Relaxed structures from a DFT study of interstitial N at the Si core of the basal 90° Shockley partial in SiC (P63mc)

They can include metastable forms and reference structures, such as a clean host or a free molecule. Learned potentials proposed many of the starting structures, and made any amorphous part.

The defect in the dipole's cell (C448NSi448, charge +3), relaxed in r2SCAN:
897
Lattice="19.5304 -20.1947 -1.4829 17.7455 20.1947 1.5496 0 0 12.3107" pbc="T T T"
C 7.009 -2.98 -0.083
Si 5.332 -2.254 -0.096
C 19.101 -17.969 0.004
Si 20.907 -17.344 -0.01
C 20.986 -15.451 0.006
C 15.692 -15.422 0.02
Si 17.472 -14.796 0.016
Si 22.781 -14.828 0.005
C 17.502 -12.906 0.026
C 22.817 -12.921 0.025
Si 15.742 -12.27 0.03
Si 21.046 -12.286 0.026
Si 26.391 -12.32 0.044
C 10.431 -10.418 0.03
C 15.738 -10.395 0.04
C 21.055 -10.389 0.038
C 26.401 -10.397 0.047
Si 13.966 -9.774 0.041
Si 19.275 -9.758 0.041
Si 24.621 -9.754 0.042
C 8.649 -7.954 0.005
C 24.62 -7.828 0.049
Si 10.42 -7.354 0.038
Si 26.402 -7.192 0.05
C 31.813 -5.313 0.047
Si 6.934 -4.852 -0.031
Si 28.205 -4.623 0.049
C 33.735 -2.811 0.032
C 28.222 -2.621 0.046
Si 31.982 -2.158 0.047
C 13.942 -7.899 0.052
C 19.254 -7.861 0.052
C 29.975 -7.827 0.055
Si 15.696 -7.256 0.057
Si 21.024 -7.232 0.051
C 10.412 -5.508 0.06
C 15.644 -5.374 0.074
C 20.973 -5.337 0.059
C 26.395 -5.248 0.052
Si 12.137 -4.817 0.079
Si 17.39 -4.728 0.07
Si 22.737 -4.695 0.054
C 12.082 -2.933 0.123
C 17.276 -2.835 0.082
C 22.632 -2.796 0.055
Si 15.477 -2.218 0.103
Si 20.791 -2.191 0.064
Si 26.316 -2.18 0.072
C 15.254 -0.333 0.127
C 20.595 -0.306 0.062
Si 18.769 0.325 0.081
Si 24.098 0.379 0.071
Si 10.318 -2.407 0.152
Si 13.424 0.279 0.183
C 9.895 -0.574 0.449
C 26.016 -0.171 0.38
C 8.307 -0.559 1.102
Si 7.889 -2.392 1.442
C 2.927 -0.319 1.436
Si 4.759 0.292 1.379
C 4.938 2.183 1.441
Si 6.78 2.766 1.442
Si 18.249 -17.329 1.545
C 23.659 -15.472 1.539
Si 20.116 -14.811 1.548
Si 7.767 -7.349 1.538
C 7.779 -5.496 1.522
C 4.434 -2.876 1.456
Si 2.712 -2.214 1.467
C 29.653 -0.218 1.517
C 6.822 4.676 1.496
Si 10.433 10.429 1.544
C 15.8 12.312 1.54
C 21.101 12.281 1.536
Si 17.586 12.931 1.535
Si 22.873 12.887 1.536
Si 12.246 12.968 1.537
C 17.642 14.826 1.521
C 22.908 14.763 1.515
Si 14.106 15.48 1.526
Si 19.436 15.452 1.512
C 19.55 17.35 1.486
Si 17.81 17.996 1.499
C 18.328 -15.44 1.553
Si 14.842 -14.767 1.561
C 14.86 -12.892 1.568
C 20.153 -12.912 1.562
C 25.49 -12.946 1.576
Si 13.097 -12.267 1.57
Si 18.388 -12.28 1.567
Si 23.715 -12.299 1.568
C 13.09 -10.406 1.577
C 18.391 -10.392 1.578
C 23.727 -10.39 1.578
Si 11.316 -9.803 1.571
Si 16.616 -9.761 1.581
Si 21.944 -9.757 1.579
Si 27.293 -9.758 1.588
C 11.303 -7.945 1.578
C 16.59 -7.873 1.593
C 21.931 -7.849 1.588
C 27.297 -7.821 1.589
Si 13.054 -7.294 1.592
Si 18.352 -7.242 1.593
Si 23.708 -7.218 1.589
Si 29.083 -7.19 1.595
C 13.019 -5.423 1.614
C 18.296 -5.354 1.605
C 23.67 -5.306 1.592
C 29.098 -5.244 1.594
Si 9.541 -4.917 1.6
Si 14.75 -4.75 1.617
Si 20.051 -4.717 1.6
Si 25.448 -4.67 1.593
Si 30.933 -4.674 1.59
C 14.651 -2.859 1.642
C 19.936 -2.822 1.603
C 31.002 -2.768 1.584
C 25.366 -2.736 1.597
Si 18.12 -2.202 1.618
Si 23.479 -2.165 1.593
Si 34.665 -2.186 1.573
Si 29.229 -2.086 1.594
C 17.92 -0.317 1.621
C 23.246 -0.283 1.587
C 34.855 -0.289 1.574
Si 21.412 0.341 1.597
Si 36.681 0.336 1.552
Si 31.435 0.396 1.564
C 10.511 2.085 1.644
C 15.94 2.203 1.627
C 21.262 2.227 1.594
C 31.591 2.276 1.568
C 26.442 2.376 1.605
Si 12.303 2.769 1.637
Si 17.699 2.84 1.607
Si 22.992 2.878 1.585
Si 33.374 2.892 1.565
Si 28.177 3.026 1.573
C 12.239 4.673 1.595
C 17.618 4.727 1.587
C 22.934 4.753 1.574
C 28.189 4.86 1.565
Si 8.629 5.284 1.559
Si 14.021 5.331 1.59
Si 19.379 5.367 1.579
Si 24.675 5.419 1.566
Si 29.958 5.46 1.573
C 8.638 7.219 1.553
C 13.994 7.24 1.571
C 19.343 7.257 1.567
C 24.653 7.285 1.567
C 29.959 7.32 1.577
Si 12.206 7.861 1.566
Si 17.559 7.881 1.567
Si 22.874 7.892 1.565
Si 28.185 7.925 1.577
C 12.209 9.779 1.551
C 17.553 9.772 1.554
C 22.861 9.761 1.556
Si 15.778 10.407 1.552
Si 21.091 10.396 1.552
Si 26.399 10.382 1.565
C 9.556 -3.087 1.663
Si 12.865 -2.259 1.67
C 12.576 -0.377 1.75
Si 16.101 0.31 1.652
Si 10.703 0.186 1.886
Si 26.632 0.565 1.968
Si 7.492 0.206 2.751
C 5.617 -0.361 2.888
Si 6.935 -4.852 3.046
C 7.01 -2.98 2.995
Si 5.332 -2.254 2.982
Si 2.073 0.321 2.985
Si 28.795 0.567 2.967
C 7.686 2.104 2.971
C 2.24 2.212 3.004
Si 4.059 2.825 2.989
Si 5.933 5.329 3.037
Si 22.071 15.422 3.047
C 16.886 17.366 3.043
C 19.101 -17.969 3.078
Si 20.906 -17.344 3.065
C 20.985 -15.451 3.082
C 15.688 -15.421 3.098
Si 17.47 -14.796 3.094
Si 22.781 -14.828 3.082
C 17.502 -12.906 3.104
C 22.817 -12.922 3.102
Si 15.742 -12.269 3.108
Si 21.045 -12.287 3.103
Si 26.391 -12.321 3.122
C 10.431 -10.418 3.107
C 15.738 -10.394 3.117
C 21.054 -10.391 3.115
C 26.4 -10.399 3.124
Si 13.966 -9.774 3.117
Si 19.274 -9.759 3.118
Si 24.62 -9.756 3.12
C 8.649 -7.954 3.082
C 13.942 -7.898 3.129
C 19.251 -7.863 3.129
C 24.615 -7.834 3.126
C 29.973 -7.826 3.135
Si 10.42 -7.354 3.115
Si 15.696 -7.256 3.134
Si 21.02 -7.235 3.129
Si 26.397 -7.197 3.128
C 10.412 -5.508 3.138
C 20.968 -5.34 3.136
C 26.379 -5.264 3.13
C 31.807 -5.311 3.133
Si 17.39 -4.727 3.147
Si 22.732 -4.703 3.134
Si 28.172 -4.601 3.128
C 22.621 -2.803 3.129
C 33.716 -2.803 3.114
C 28.147 -2.611 3.118
Si 20.781 -2.189 3.14
Si 31.95 -2.153 3.128
C 20.566 -0.305 3.133
C 32.166 -0.256 3.134
Si 34.015 0.359 3.116
C 18.607 2.216 3.146
C 34.196 2.242 3.105
C 23.867 2.259 3.138
C 29.022 2.395 3.098
Si 9.546 2.691 3.136
Si 20.351 2.855 3.132
Si 25.563 2.983 3.117
Si 30.779 2.961 3.104
C 9.53 4.626 3.115
C 14.938 4.711 3.133
C 20.28 4.737 3.118
C 25.555 4.824 3.123
C 30.816 4.82 3.11
Si 11.322 5.295 3.126
Si 16.709 5.355 3.124
Si 22.03 5.384 3.112
Si 27.312 5.461 3.114
C 11.313 7.22 3.106
C 16.674 7.253 3.108
C 22.001 7.264 3.104
C 27.303 7.315 3.115
Si 9.533 7.86 3.093
Si 14.886 7.872 3.107
Si 20.221 7.885 3.103
Si 25.525 7.91 3.107
C 9.539 9.788 3.083
C 14.884 9.774 3.093
C 20.21 9.766 3.092
C 25.515 9.766 3.102
Si 13.107 10.414 3.089
Si 18.44 10.404 3.09
Si 23.74 10.385 3.094
C 13.125 12.333 3.08
C 18.458 12.3 3.076
C 23.741 12.256 3.079
Si 14.922 12.943 3.078
Si 20.236 12.918 3.072
C 14.972 14.845 3.068
C 20.288 14.807 3.054
Si 16.78 15.465 3.059
C 15.645 -5.373 3.151
Si 12.138 -4.817 3.157
C 12.083 -2.933 3.2
C 17.278 -2.834 3.159
Si 10.319 -2.407 3.23
Si 15.478 -2.217 3.18
Si 26.206 -2.122 3.166
C 15.255 -0.333 3.203
Si 18.755 0.325 3.153
Si 23.951 0.372 3.166
C 13.246 2.172 3.186
Si 15.018 2.819 3.163
C 25.726 -0.271 3.276
Si 13.425 0.28 3.26
C 9.896 -0.574 3.527
C 8.308 -0.559 4.18
C 4.434 -2.876 4.533
Si 7.889 -2.392 4.52
Si 2.712 -2.214 4.544
C 2.926 -0.319 4.513
Si 4.759 0.292 4.456
C 4.938 2.183 4.519
Si 6.78 2.766 4.52
Si 18.253 -17.328 4.618
C 23.658 -15.472 4.617
C 18.331 -15.439 4.629
Si 14.844 -14.766 4.64
Si 20.117 -14.81 4.625
C 14.861 -12.89 4.646
C 20.154 -12.912 4.64
Si 13.098 -12.264 4.647
Si 18.389 -12.279 4.644
Si 23.715 -12.299 4.646
Si 11.315 -9.802 4.648
Si 7.767 -7.349 4.615
C 7.779 -5.495 4.599
Si 34.663 -2.184 4.646
C 34.859 -0.289 4.639
Si 36.68 0.336 4.623
Si 33.364 2.893 4.644
C 6.822 4.675 4.574
Si 8.629 5.284 4.637
C 8.638 7.218 4.631
C 13.994 7.24 4.648
C 19.343 7.258 4.644
C 24.647 7.298 4.647
Si 12.206 7.861 4.643
Si 17.559 7.881 4.644
Si 22.869 7.898 4.643
C 12.208 9.779 4.629
C 17.552 9.772 4.631
C 22.859 9.764 4.634
Si 10.432 10.43 4.623
Si 15.778 10.407 4.629
Si 21.09 10.398 4.629
Si 26.399 10.381 4.642
C 15.799 12.312 4.617
C 21.101 12.283 4.614
Si 17.586 12.932 4.613
Si 22.873 12.887 4.613
Si 12.243 12.971 4.62
C 17.642 14.826 4.599
C 22.908 14.762 4.593
Si 14.097 15.486 4.606
Si 19.436 15.452 4.589
C 19.549 17.35 4.563
Si 17.809 17.996 4.576
C 17.998 19.892 4.565
C 25.49 -12.947 4.654
C 13.09 -10.403 4.653
C 18.391 -10.392 4.655
C 23.726 -10.391 4.656
Si 16.617 -9.76 4.658
Si 21.942 -9.76 4.657
Si 27.293 -9.758 4.666
C 11.303 -7.944 4.655
C 16.589 -7.872 4.67
C 21.926 -7.855 4.666
C 27.295 -7.823 4.667
Si 13.054 -7.294 4.669
Si 18.351 -7.242 4.671
Si 23.701 -7.224 4.667
Si 29.077 -7.183 4.672
C 13.019 -5.423 4.691
C 18.295 -5.354 4.683
C 23.657 -5.322 4.672
C 29.082 -5.234 4.67
Si 9.542 -4.916 4.678
Si 14.751 -4.75 4.695
Si 20.05 -4.717 4.678
Si 25.431 -4.68 4.674
Si 30.909 -4.655 4.666
C 9.557 -3.087 4.741
C 14.652 -2.858 4.72
C 19.934 -2.821 4.683
C 25.328 -2.784 4.677
C 30.95 -2.729 4.66
Si 12.866 -2.259 4.747
Si 18.118 -2.2 4.697
Si 23.453 -2.173 4.678
Si 29.131 -2.068 4.671
C 17.916 -0.315 4.702
C 23.135 -0.292 4.678
C 29.301 -0.165 4.672
Si 16.099 0.31 4.731
Si 21.358 0.337 4.684
Si 31.332 0.433 4.658
Si 26.332 0.543 4.725
C 10.511 2.085 4.722
C 15.938 2.203 4.705
C 21.241 2.229 4.675
C 26.454 2.343 4.667
C 31.568 2.291 4.651
Si 12.304 2.769 4.715
Si 17.696 2.84 4.686
Si 22.967 2.89 4.668
Si 28.201 2.998 4.66
C 12.239 4.673 4.673
C 17.617 4.727 4.665
C 22.923 4.763 4.655
C 28.184 4.841 4.654
Si 14.021 5.331 4.668
Si 19.377 5.368 4.657
Si 24.66 5.439 4.652
Si 29.956 5.453 4.654
C 29.956 7.316 4.657
Si 28.185 7.925 4.654
C 12.578 -0.376 4.828
Si 10.704 0.186 4.964
Si 7.492 0.206 5.829
C 5.617 -0.36 5.965
C 7.686 2.104 6.048
Si 20.907 -17.344 6.142
Si 6.935 -4.852 6.124
C 7.01 -2.98 6.073
Si 5.332 -2.254 6.059
Si 2.072 0.322 6.061
C 2.24 2.213 6.08
Si 4.059 2.825 6.066
Si 5.933 5.329 6.114
Si 20.236 12.919 6.15
C 14.971 14.846 6.144
C 20.288 14.807 6.131
Si 22.071 15.422 6.124
Si 16.779 15.466 6.135
C 16.885 17.366 6.119
C 19.102 -17.968 6.154
C 20.986 -15.45 6.16
C 15.7 -15.417 6.176
Si 17.476 -14.793 6.171
Si 22.781 -14.828 6.16
C 17.505 -12.903 6.181
C 22.817 -12.922 6.181
Si 15.746 -12.265 6.184
Si 21.046 -12.287 6.181
Si 26.391 -12.32 6.2
C 10.431 -10.414 6.184
C 15.739 -10.391 6.194
C 21.053 -10.392 6.194
C 26.4 -10.398 6.203
Si 13.966 -9.772 6.195
Si 19.274 -9.76 6.196
Si 24.619 -9.757 6.198
C 8.649 -7.952 6.16
C 13.942 -7.897 6.207
C 19.25 -7.864 6.208
C 24.614 -7.836 6.204
C 29.972 -7.824 6.21
Si 10.421 -7.354 6.193
Si 15.697 -7.255 6.212
Si 21.019 -7.237 6.207
Si 26.396 -7.197 6.206
C 10.412 -5.507 6.215
C 15.645 -5.373 6.229
C 20.965 -5.342 6.216
C 26.378 -5.271 6.209
C 31.805 -5.309 6.199
Si 12.138 -4.816 6.234
Si 17.391 -4.726 6.226
Si 22.728 -4.707 6.213
Si 28.168 -4.596 6.213
C 17.279 -2.833 6.24
C 22.609 -2.809 6.218
C 33.715 -2.802 6.185
C 28.143 -2.606 6.223
Si 20.775 -2.19 6.225
Si 31.948 -2.15 6.188
Si 26.191 -2.129 6.205
C 20.546 -0.306 6.229
C 25.719 -0.272 6.171
C 32.173 -0.254 6.172
Si 18.747 0.324 6.242
Si 23.935 0.369 6.201
Si 34.018 0.36 6.167
C 18.601 2.216 6.227
C 34.203 2.243 6.175
C 23.865 2.26 6.199
C 29.02 2.395 6.217
Si 9.546 2.691 6.214
Si 15.018 2.819 6.242
Si 20.344 2.857 6.213
Si 25.565 2.984 6.21
Si 30.781 2.961 6.202
C 9.53 4.626 6.193
C 14.938 4.711 6.211
C 20.276 4.738 6.199
C 25.553 4.827 6.186
C 30.817 4.821 6.195
Si 11.322 5.294 6.204
Si 16.709 5.355 6.203
Si 22.025 5.389 6.193
Si 27.31 5.469 6.192
C 11.313 7.22 6.184
C 16.674 7.253 6.186
C 21.999 7.268 6.184
C 27.301 7.321 6.192
Si 9.533 7.86 6.17
Si 14.886 7.872 6.185
Si 20.219 7.887 6.182
Si 25.524 7.917 6.185
C 9.538 9.787 6.16
C 14.884 9.774 6.17
C 20.209 9.767 6.17
C 25.514 9.771 6.181
Si 13.107 10.414 6.167
Si 18.439 10.405 6.168
Si 23.739 10.387 6.172
C 13.126 12.331 6.157
C 18.458 12.3 6.153
C 23.74 12.257 6.157
Si 14.922 12.944 6.154
C 12.083 -2.933 6.278
Si 10.319 -2.407 6.308
Si 15.479 -2.217 6.259
C 15.257 -0.332 6.284
Si 13.426 0.28 6.339
C 13.246 2.172 6.265
Si 28.771 0.569 6.39
C 9.896 -0.574 6.604
C 8.308 -0.559 7.258
Si 4.759 0.292 7.533
Si 26.606 0.542 7.531
C 4.434 -2.876 7.611
Si 7.889 -2.391 7.598
Si 2.712 -2.214 7.621
C 2.926 -0.318 7.589
C 4.938 2.183 7.596
Si 6.78 2.766 7.598
C 19.549 17.35 7.64
C 17.997 19.892 7.638
Si 18.26 -17.326 7.699
C 23.659 -15.471 7.695
C 18.334 -15.438 7.708
Si 14.857 -14.754 7.716
Si 20.119 -14.809 7.704
C 14.867 -12.882 7.723
C 20.155 -12.911 7.719
C 25.49 -12.946 7.732
Si 13.102 -12.259 7.725
Si 18.39 -12.278 7.722
Si 23.715 -12.299 7.724
C 13.091 -10.4 7.732
C 18.391 -10.391 7.734
C 23.727 -10.39 7.735
Si 11.316 -9.801 7.726
Si 16.616 -9.76 7.737
Si 21.943 -9.759 7.735
Si 27.293 -9.756 7.745
C 11.303 -7.943 7.733
C 16.589 -7.873 7.749
C 21.927 -7.853 7.744
C 27.297 -7.82 7.746
Si 7.767 -7.348 7.693
Si 13.054 -7.294 7.747
Si 18.351 -7.242 7.749
Si 23.703 -7.221 7.744
Si 29.08 -7.184 7.749
C 7.779 -5.495 7.677
C 29.092 -5.234 7.748
Si 25.435 -4.671 7.744
Si 30.927 -4.667 7.74
C 25.34 -2.774 7.746
C 30.995 -2.76 7.736
Si 34.665 -2.185 7.717
Si 29.218 -2.063 7.748
C 23.179 -0.289 7.749
C 34.855 -0.288 7.706
Si 36.68 0.337 7.695
Si 31.445 0.404 7.744
C 21.246 2.229 7.75
C 31.612 2.285 7.728
C 26.448 2.39 7.724
Si 22.973 2.886 7.739
Si 33.386 2.896 7.719
Si 28.189 3.047 7.738
C 6.822 4.675 7.651
C 17.617 4.727 7.745
C 22.925 4.761 7.73
C 28.19 4.878 7.739
Si 8.629 5.284 7.714
Si 14.021 5.331 7.746
Si 19.377 5.368 7.737
Si 24.661 5.44 7.726
Si 29.963 5.47 7.733
C 8.638 7.218 7.708
C 13.994 7.24 7.726
C 19.343 7.258 7.724
C 24.648 7.3 7.724
C 29.96 7.328 7.736
Si 12.206 7.862 7.721
Si 17.559 7.881 7.723
Si 22.869 7.898 7.721
Si 28.186 7.93 7.732
C 12.208 9.779 7.707
C 17.552 9.772 7.709
C 22.859 9.765 7.712
Si 10.432 10.432 7.699
Si 15.778 10.407 7.707
Si 21.089 10.398 7.707
Si 26.399 10.384 7.72
C 15.8 12.312 7.694
C 21.1 12.283 7.691
Si 17.586 12.932 7.69
Si 22.872 12.888 7.691
Si 12.242 12.972 7.691
C 17.642 14.826 7.675
C 22.908 14.763 7.671
Si 14.096 15.486 7.679
Si 19.436 15.452 7.666
Si 17.809 17.996 7.651
C 13.019 -5.422 7.769
C 18.296 -5.354 7.762
C 23.661 -5.318 7.751
Si 9.542 -4.916 7.756
Si 14.751 -4.75 7.773
Si 20.051 -4.717 7.759
C 9.557 -3.087 7.819
C 14.652 -2.858 7.798
C 19.935 -2.821 7.769
Si 12.865 -2.259 7.825
Si 18.12 -2.201 7.78
Si 23.468 -2.171 7.751
C 17.919 -0.316 7.791
C 29.672 -0.198 7.817
Si 16.101 0.31 7.815
Si 21.383 0.339 7.759
C 10.511 2.085 7.8
C 15.939 2.203 7.785
Si 12.304 2.769 7.793
Si 17.697 2.84 7.767
C 12.239 4.673 7.751
C 12.578 -0.377 7.906
Si 10.704 0.186 8.042
Si 7.491 0.206 8.906
C 5.616 -0.36 9.043
Si 5.332 -2.254 9.137
C 25.814 -0.251 9.067
Si 2.073 0.322 9.137
C 7.685 2.104 9.126
Si 4.059 2.825 9.144
C 19.107 -17.968 9.235
Si 20.91 -17.343 9.222
C 20.987 -15.45 9.239
Si 22.782 -14.827 9.238
C 8.649 -7.952 9.238
Si 6.934 -4.852 9.202
C 7.009 -2.98 9.15
Si 26.229 -2.086 9.249
Si 24.041 0.376 9.244
C 2.24 2.213 9.158
Si 25.561 2.996 9.24
Si 5.933 5.33 9.192
Si 9.533 7.86 9.248
C 9.539 9.788 9.237
C 14.884 9.774 9.248
C 20.21 9.767 9.248
Si 13.107 10.415 9.243
Si 18.44 10.404 9.245
Si 23.738 10.388 9.25
C 13.126 12.333 9.232
C 18.458 12.3 9.231
C 23.74 12.258 9.235
Si 14.922 12.943 9.23
Si 20.236 12.919 9.227
C 14.972 14.845 9.218
C 20.288 14.807 9.209
Si 22.071 15.422 9.202
Si 16.78 15.465 9.211
C 16.886 17.366 9.194
C 15.698 -15.419 9.254
Si 17.476 -14.794 9.251
C 17.504 -12.904 9.26
C 22.817 -12.921 9.259
Si 15.745 -12.267 9.265
Si 21.046 -12.286 9.26
Si 26.391 -12.32 9.277
C 10.432 -10.413 9.263
C 15.739 -10.392 9.274
C 21.055 -10.389 9.272
C 26.401 -10.397 9.28
Si 13.966 -9.772 9.274
Si 19.275 -9.758 9.275
Si 24.621 -9.753 9.276
C 13.942 -7.897 9.285
C 19.252 -7.862 9.286
C 24.618 -7.829 9.282
C 29.976 -7.827 9.286
Si 10.42 -7.354 9.271
Si 15.697 -7.255 9.29
Si 21.022 -7.233 9.285
Si 26.4 -7.188 9.284
C 10.412 -5.507 9.293
C 15.645 -5.373 9.307
C 20.972 -5.338 9.295
C 31.813 -5.312 9.281
C 26.387 -5.248 9.287
Si 12.138 -4.817 9.312
Si 17.39 -4.727 9.304
Si 22.737 -4.698 9.291
Si 28.184 -4.596 9.284
C 17.277 -2.835 9.318
C 22.632 -2.798 9.302
C 33.735 -2.811 9.265
C 28.183 -2.571 9.288
Si 15.477 -2.218 9.337
Si 20.791 -2.19 9.306
Si 31.983 -2.155 9.262
C 20.589 -0.305 9.315
C 32.245 -0.262 9.278
Si 18.766 0.325 9.324
Si 34.059 0.358 9.261
Si 28.956 0.607 9.314
C 13.246 2.171 9.343
C 18.61 2.215 9.307
C 34.215 2.244 9.259
C 23.876 2.261 9.267
C 29.087 2.438 9.269
Si 9.545 2.691 9.292
Si 15.018 2.819 9.321
Si 20.355 2.854 9.292
Si 30.826 2.99 9.259
C 9.529 4.626 9.271
C 14.938 4.711 9.289
C 20.281 4.737 9.278
C 25.554 4.839 9.263
C 30.838 4.842 9.269
Si 11.322 5.295 9.281
Si 16.709 5.355 9.281
Si 22.031 5.384 9.272
Si 27.308 5.483 9.27
C 11.313 7.22 9.261
C 16.674 7.253 9.264
C 22.002 7.265 9.263
C 27.301 7.331 9.271
Si 14.886 7.873 9.262
Si 20.221 7.885 9.26
Si 25.523 7.917 9.266
C 25.513 9.772 9.259
C 12.083 -2.933 9.355
Si 10.318 -2.407 9.385
C 15.254 -0.333 9.363
Si 13.424 0.279 9.417
C 9.895 -0.574 9.682
Si 26.861 0.638 10.193
C 8.307 -0.559 10.335
Si 4.758 0.292 10.611
C 4.434 -2.876 10.689
Si 7.889 -2.392 10.675
Si 2.711 -2.214 10.699
C 2.924 -0.318 10.668
C 4.937 2.183 10.674
C 26.482 2.378 10.744
Si 6.78 2.766 10.675
C 6.822 4.676 10.729
C 22.908 14.763 10.749
Si 19.436 15.452 10.744
C 19.55 17.35 10.717
Si 17.81 17.996 10.728
C 17.998 19.893 10.713
Si 18.259 -17.327 10.778
C 23.659 -15.472 10.773
C 18.334 -15.439 10.786
Si 14.844 -14.771 10.794
Si 20.119 -14.809 10.782
C 14.859 -12.893 10.8
C 20.155 -12.911 10.796
C 25.49 -12.946 10.809
Si 13.099 -12.261 10.803
Si 18.389 -12.278 10.801
Si 23.716 -12.298 10.801
C 13.091 -10.402 10.81
C 18.391 -10.391 10.812
C 23.728 -10.388 10.812
Si 11.316 -9.802 10.805
Si 16.617 -9.76 10.815
Si 21.946 -9.755 10.812
Si 27.294 -9.756 10.821
C 11.303 -7.944 10.811
C 16.59 -7.873 10.827
C 21.934 -7.846 10.822
C 27.299 -7.819 10.822
Si 7.767 -7.349 10.771
Si 13.054 -7.294 10.825
Si 18.352 -7.242 10.827
Si 23.711 -7.211 10.821
Si 29.086 -7.191 10.823
C 7.779 -5.495 10.755
C 13.019 -5.423 10.847
C 18.296 -5.354 10.839
C 23.678 -5.298 10.828
C 29.101 -5.241 10.818
Si 9.541 -4.917 10.833
Si 20.052 -4.716 10.835
Si 30.933 -4.67 10.818
Si 25.455 -4.644 10.824
C 19.936 -2.822 10.842
C 25.393 -2.697 10.835
C 31.001 -2.739 10.811
Si 23.501 -2.156 10.834
Si 34.677 -2.186 10.8
Si 29.232 -2.104 10.807
C 23.302 -0.276 10.831
C 34.885 -0.29 10.796
N 29.708 -0.163 10.828
Si 21.441 0.344 10.842
Si 36.694 0.336 10.779
Si 31.497 0.408 10.812
C 21.265 2.228 10.83
C 31.601 2.278 10.806
Si 17.7 2.84 10.843
Si 22.995 2.876 10.813
Si 33.389 2.895 10.801
Si 28.208 3.052 10.789
C 12.239 4.673 10.829
C 17.618 4.727 10.822
C 22.934 4.753 10.811
C 28.196 4.88 10.807
Si 8.629 5.284 10.792
Si 14.021 5.331 10.824
Si 19.379 5.367 10.814
Si 24.671 5.429 10.809
Si 29.967 5.47 10.806
C 8.638 7.219 10.786
C 13.994 7.24 10.804
C 19.343 7.257 10.801
C 24.651 7.293 10.805
C 29.961 7.328 10.812
Si 12.206 7.861 10.798
Si 17.559 7.881 10.8
Si 22.872 7.895 10.8
Si 28.186 7.931 10.811
C 12.209 9.779 10.784
C 17.553 9.772 10.787
C 22.86 9.763 10.79
Si 10.433 10.43 10.776
Si 15.778 10.407 10.784
Si 21.09 10.397 10.785
Si 26.399 10.383 10.798
C 15.8 12.312 10.771
C 21.101 12.282 10.769
Si 17.587 12.931 10.767
Si 22.872 12.888 10.769
Si 12.246 12.969 10.771
C 17.642 14.826 10.752
Si 14.106 15.481 10.758
Si 14.75 -4.75 10.85
C 9.556 -3.088 10.896
C 14.65 -2.859 10.875
Si 12.864 -2.259 10.903
Si 18.121 -2.203 10.855
C 17.923 -0.317 10.863
Si 16.102 0.31 10.89
C 10.51 2.085 10.877
C 15.941 2.203 10.862
Si 12.303 2.769 10.87
C 12.576 -0.377 10.983
Si 10.703 0.186 11.12
C 27.127 0.034 11.877
Si 7.491 0.206 11.984
C 5.616 -0.36 12.12
Si 2.073 0.322 12.22
C 7.685 2.104 12.204
C 2.241 2.213 12.238
Si 4.059 2.825 12.223
C 32.244 -0.264 12.343
Si 34.059 0.356 12.335
Si 28.906 0.507 12.319
C 34.213 2.242 12.338
C 29.006 2.353 12.327
Si 25.605 2.93 12.334
Si 30.784 2.948 12.345
C 9.529 4.626 12.348
C 25.572 4.795 12.337
C 30.814 4.811 12.344
Si 5.933 5.33 12.27
Si 22.033 5.382 12.346
Si 27.311 5.473 12.344
C 11.313 7.221 12.339
C 16.674 7.253 12.341
C 22.002 7.262 12.339
C 27.301 7.324 12.347
Si 9.533 7.86 12.325
Si 14.886 7.872 12.34
Si 20.221 7.884 12.337
Si 25.525 7.915 12.342
C 9.539 9.788 12.315
C 14.884 9.774 12.326
C 20.211 9.766 12.326
C 25.514 9.77 12.337
Si 13.108 10.413 12.321
Si 18.44 10.404 12.323
Si 23.739 10.387 12.327
C 13.127 12.33 12.311
C 18.458 12.3 12.309
C 23.74 12.257 12.312
Si 14.924 12.942 12.309
Si 20.236 12.918 12.305
C 14.976 14.842 12.298
C 20.288 14.807 12.287
Si 22.07 15.422 12.28
Si 16.783 15.464 12.29
C 16.893 17.363 12.274
C 13.246 2.172 12.42
C 18.613 2.215 12.381
C 23.899 2.251 12.353
Si 9.545 2.691 12.369
Si 15.018 2.819 12.397
Si 20.359 2.854 12.367
C 14.938 4.711 12.366
C 20.283 4.736 12.353
Si 11.322 5.295 12.359
Si 16.709 5.355 12.358
C 17.998 19.892 13.801
